Computed values

At the PBEsol level, Ir_4 on NH-terminated TiN(111), NH filling every site of the next N layer (most stable structure located, not reacted with the substrate) (remark: the same calculation in r2SCAN+rVV10 missed its lab check; a much lower form counts as reacted only by a slightly stretched bond; rests on an intact structure that is metastable against reacting with the surface; an idealized termination) shows an energy to detach one atom as an isolated adatom of 1.46 eV.
According to r2SCAN+rVV10, Ti_4 cluster on monolayer WS₂ (most stable structure located, not reacted with the substrate) (remark: this method missed its lab check; the intact adatom is only metastable; rests on an intact structure that is metastable against reacting with the surface) has an energy to detach one atom as an isolated adatom of 1.11 eV.